{"compound": "CaRhAl", "space_group": "Pnma", "method": "r²SCAN", "average volume per atom [Å³ per atom]": 19.3}